{"compound": "RhAg", "space_group": "No. 221", "method": "r2SCAN+SOC", "electronic DOS in a window of about ±0.2 eV centered on the Fermi energy [states/eV per atom]": 0.887, "highest spin magnetic moment among all atomic sites [μB]": 1.064, "largest magnitude of the atomic orbital moment μL [μB]": 0.123}
{"compound": "Na2Ga2O2SSe", "space_group": "Pm", "system": "+1% biaxial strain in the (001) plane", "method": "HSE", "theoretical minimum direct band gap [eV]": 3.588}